Computed values

Q: What does PBEsol (partly with r2SCAN force constants) + T-matrix and Boltzmann transport give for an Er-for-C substitution in 4H-SiC (polytype 4H, site C(k), defect charge +2, unpaired electrons: 1, Er off-site after relaxation, defect density 1e20 cm^-3, scattering by free carriers excluded) (remark: the same calculation in r2SCAN missed its lab check on dopants that give free carriers; leaves out scattering by the defect's spin or reorientation; from a small supercell, whose images affect the defect strongly)?
A: The average phonon-defect scattering rate at 2 THz due to the mass difference only is 4.0 ns⁻¹, the average phonon-defect scattering rate at 3 THz due to the mass difference only is 49 ns⁻¹, the average phonon-defect scattering rate at 4 THz due to the mass difference only is 610 ns⁻¹, the average phonon-defect scattering rate at 6 THz due to the mass difference only is 140 ns⁻¹, the average phonon-defect scattering rate at 8 THz due to the mass difference only is 61 ns⁻¹ and the average phonon-defect scattering rate at 12 THz due to the mass difference only is 86 ns⁻¹.